Calculated properties

β-PbO / r2SCAN+rVV10 / vibrational free energy (50 K): 39 meV/atom / vibrational free energy (100 K): 34 meV/atom / vibrational free energy (200 K): 13 meV/atom / vibrational free energy (298 K): -17 meV/atom / vibrational free energy (600 K): -150 meV/atom / vibrational free energy (1000 K): -385 meV/atom
Tl2GeO3 (space group #36) / r2SCAN+rVV10 / vibrational free energy (50 K): 49 meV/atom / vibrational free energy (100 K): 43 meV/atom / vibrational free energy (200 K): 22 meV/atom / vibrational free energy (298 K): -7 meV/atom / vibrational free energy (600 K): -137 meV/atom / vibrational free energy (1000 K): -366 meV/atom
Sr3La4O9 (space group #146) / r2SCAN / vibrational free energy (50 K): 42 meV/atom / vibrational free energy (100 K): 39 meV/atom / vibrational free energy (200 K): 22 meV/atom / vibrational free energy (298 K): -4 meV/atom / vibrational free energy (600 K): -124 meV/atom / vibrational free energy (1000 K): -341 meV/atom
La2(SeO4)3 (space group #167) / r2SCAN / vibrational free energy (50 K): 67 meV/atom / vibrational free energy (100 K): 63 meV/atom / vibrational free energy (200 K): 47 meV/atom / vibrational free energy (298 K): 23 meV/atom / vibrational free energy (600 K): -86 meV/atom / vibrational free energy (1000 K): -283 meV/atom
CaBi2S4 (space group #62) / r2SCAN+rVV10 / vibrational free energy (50 K): 29 meV/atom / vibrational free energy (100 K): 24 meV/atom / vibrational free energy (200 K): 2 meV/atom / vibrational free energy (298 K): -30 meV/atom / vibrational free energy (600 K): -172 meV/atom / vibrational free energy (1000 K): -420 meV/atom
ZnMnO3 (space group #148) / r2SCAN+U / vibrational free energy (50 K): 72 meV/atom / vibrational free energy (100 K): 71 meV/atom / vibrational free energy (200 K): 64 meV/atom / vibrational free energy (298 K): 50 meV/atom / vibrational free energy (600 K): -27 meV/atom / vibrational free energy (1000 K): -185 meV/atom
Mg4B6O12Se (space group #217) / r2SCAN / vibrational free energy (50 K): 109 meV/atom / vibrational free energy (100 K): 108 meV/atom / vibrational free energy (200 K): 104 meV/atom / vibrational free energy (298 K): 94 meV/atom / vibrational free energy (600 K): 38 meV/atom / vibrational free energy (1000 K): -86 meV/atom
ZnGa2GeN4 (space group #121) / r2SCAN / vibrational free energy (50 K): 78 meV/atom / vibrational free energy (100 K): 77 meV/atom / vibrational free energy (200 K): 70 meV/atom / vibrational free energy (298 K): 56 meV/atom / vibrational free energy (600 K): -19 meV/atom / vibrational free energy (1000 K): -173 meV/atom
ZrNi4Zn (space group #216) / r2SCAN / vibrational free energy (50 K): 34 meV/atom / vibrational free energy (100 K): 31 meV/atom / vibrational free energy (200 K): 15 meV/atom / vibrational free energy (298 K): -12 meV/atom / vibrational free energy (600 K): -138 meV/atom / vibrational free energy (1000 K): -364 meV/atom
ZrS2 (space group #166) / r2SCAN+rVV10 / vibrational free energy (50 K): 40 meV/atom / vibrational free energy (100 K): 38 meV/atom / vibrational free energy (200 K): 23 meV/atom / vibrational free energy (298 K): -1 meV/atom / vibrational free energy (600 K): -116 meV/atom / vibrational free energy (1000 K): -328 meV/atom
NaYSiS4 (space group P21) / r2SCAN / vibrational free energy (50 K): 42 meV/atom / vibrational free energy (100 K): 39 meV/atom / vibrational free energy (200 K): 23 meV/atom / vibrational free energy (298 K): -3 meV/atom / vibrational free energy (600 K): -124 meV/atom / vibrational free energy (1000 K): -341 meV/atom
Cu(O2)F (space group C2221) / r2SCAN+rVV10 / vibrational free energy (50 K): 70 meV/atom / vibrational free energy (100 K): 69 meV/atom / vibrational free energy (200 K): 60 meV/atom / vibrational free energy (298 K): 43 meV/atom / vibrational free energy (600 K): -44 meV/atom / vibrational free energy (1000 K): -214 meV/atom
HfAuGa (space group F-43m) / r2SCAN / vibrational free energy (50 K): 25 meV/atom / vibrational free energy (100 K): 20 meV/atom / vibrational free energy (200 K): -2 meV/atom / vibrational free energy (298 K): -36 meV/atom / vibrational free energy (600 K): -183 meV/atom / vibrational free energy (1000 K): -437 meV/atom
BaCaAl4O8 (space group Imm2) / r2SCAN / vibrational free energy (50 K): 80 meV/atom / vibrational free energy (100 K): 79 meV/atom / vibrational free energy (200 K): 71 meV/atom / vibrational free energy (298 K): 56 meV/atom / vibrational free energy (600 K): -21 meV/atom / vibrational free energy (1000 K): -178 meV/atom
SrAlRuO6 (space group #149) / r2SCAN / vibrational free energy (50 K): 70 meV/atom / vibrational free energy (100 K): 68 meV/atom / vibrational free energy (200 K): 59 meV/atom / vibrational free energy (298 K): 42 meV/atom / vibrational free energy (600 K): -43 meV/atom / vibrational free energy (1000 K): -211 meV/atom
Ni2MnIn (space group #225) / r2SCAN / vibrational free energy (50 K): 30 meV/atom / vibrational free energy (100 K): 27 meV/atom / vibrational free energy (200 K): 9 meV/atom / vibrational free energy (298 K): -21 meV/atom / vibrational free energy (600 K): -153 meV/atom / vibrational free energy (1000 K): -389 meV/atom